According to DFT-r2SCAN, the (0001) surface of Ti2Nb7MoTe12S4 (P-6m2) has a specific surface energy of 0.50 J m⁻².